Calculated properties

formula & space group & case & method & remark & result \\
\hline
MoVS$_2$Se$_2$ & #187 & neutral Se-on-S antisite defect, simulation box of 24 atoms & DFT-LDA & - & density of states within about 0.4 eV of the Fermi level 0.504 states/eV per atom; spin polarisation near the Fermi level -5.24 %; net spin moment of the cell 1.747 μB; largest spin moment on one atom 0.403 μB \\
calcium hydride (CaH$_2$) & #225 & - & r2SCAN+rVV10 & - & onset of strong absorption (10 per μm) 3.841 eV; reflectance at 589 nm 11.45 %; refractive index at 589 nm 2.023; extinction coefficient at 589 nm 0.000; refractive index at 193 nm 1.692; extinction coefficient at 193 nm 0.717 \\
Nb$_2$TiVO$_8$ & #44 & F substituting for O (site 1 of 4), 1 in every 24 substituted & DFT (PBEsol) & - & substitution energy -0.07 eV \\
lutetium niobate (LuNbO$_4$) & #12 & (001) slab, t$_{film}$ = 13.5 Å & r2SCAN meta-GGA & - & electron affinity 4.11 eV \\
Cu$_2$AsSe$_2$S (010) & #36 & t$_{film}$ = 11.0 Å & DFT-LDA & - & density of states within about 0.2 eV of the Fermi level 0.593 states/eV per atom \\
K$_2$Rh$_2$SeS$_3$ & #8 & - & PET-OMat-S (machine-learned potential) & - & transverse speed of sound in a polycrystal 2.714 km/s; elastic Debye temperature 323.8 K \\
BaZnAl$_3$ & #107 & neutral missing Al atom (4-fold site), 45-atom cell, chemical potentials of the pure elements & HSE06 hybrid DFT & doubtful: it includes the strain energy of another functional's geometry & formation energy 1.41 eV \\
Au$_2$SnSb (11-20) & #160 & t$_{film}$ = 8.3 Å & HISS+SOC & doubtful: it includes the strain energy of another functional's geometry & surface energy 0.35 J/m² \\
Mg$_2$HfIn & #123 & Cd substituting for In, 1 in every 8 substituted & DFT (PBEsol) & - & density of states within about 0.4 eV of the Fermi level 0.471 states/eV per atom \\
Cu$_2$InGaS$_4$ & #121 & - & SG4 & - & elastic constant C13 69.33 GPa; elastic constant C33 103.9 GPa; elastic constant C44 40.40 GPa; Poisson's ratio (Hill average) 0.340 \\
IrGe4 & P3121 & Mn substituting for Ge (site 1 of 3), 1 in 24 & HSE06 hybrid DFT & - & density of states within about 0.4 eV of the Fermi level 0.172 states/eV per atom; spin polarisation near the Fermi level 8.33 %; net spin moment of the cell 4.747 μB; largest spin moment on one atom 4.404 μB \\
Ni2MnGa & I4/mmm & (100) surface, 7.5 Å film & WC & - & work function 4.33 eV \\
Mn4InCo7Si4 & Immm & close pair & DFT (PBEsol) & - & density of states within about 0.4 eV of the Fermi level 0.466 states/eV per atom; spin polarisation near the Fermi level 10.09 %; net spin moment of the cell 40 μB; largest spin moment on one atom 3.052 μB \\
Ba2CuGa7 & C222 & - & r2SCAN meta-GGA & - & density of states within about 0.4 eV of the Fermi level 0.337 states/eV per atom \\
LuScS$_2$Br$_2$ & - & I substituting for Br (next to 2 Lu) in a sheet, 1 in every 12 substituted & HSE06 hybrid DFT & doubtful & ionization energy 7.43 eV \\
Li$_2$TiN$_2$ & #164 & neutral interstitial H, 45-atom cell, chemical potentials of the pure elements & SevenNet-0 (machine-learned potential) & - & formation energy 0.89 eV \\